| Compound | Space group | Functional | States at the Fermi level [per eV per atom] |
|---|---|---|---|
| Ta3Zn3C | Fd-3m | r2SCAN | 0.32 |
| TiPd3Be2 | P4/mmm | r2SCAN | 0.28 |
| BaPtZnIn2 | P4/nmm | r2SCAN | 0.60 |
| CuAgZn4 | P4/mmm | r2SCAN | 0.19 |
| Ba2CoIr | R3m | r2SCAN+rVV10 | 0.48 |
| Ca2IrPt3Ga4 | P-4m2 | r2SCAN | 0.35 |
| AgGeTe4 | P21/m | r2SCAN+rVV10 | 0.45 |
| Sc11Pd4Zn9 | Cmmm | r2SCAN | 0.64 |